## plasma-free ALD of ruthenium on (0001)-oriented ruthenium (first pulse Ru(C6H6)(chd), second pulse NH3), doses: 10 Pa for 2 s then 100 Pa for 10 s, with 5 s purges, chd: 1,3-cyclohexadiene
a mean-field microkinetic model on rev-vdW-DF2 (worse than guessing on published processes) results
remark: this model missed its lab check; the model has no sink for the precursor's carbon, so any that stays limits growth; self-limited growth, with solid C favoured; growth that counts as self-limited may still rise with the dose
net Ru growth per cycle (400 °C): 0.88 atoms/nm²